Simulation summary

compound; system; functional; H–H distance of the bond being formed [Å]; Mayer bond order (MBO) of the H–H bond being formed
SiH2Cl2 + CH3CH2OH → SiHCl2OCH2CH3 + H2 TS (protolysis, gas phase); on the singlet potential energy surface; ωB97X-D3(BJ); 1.14; 0.35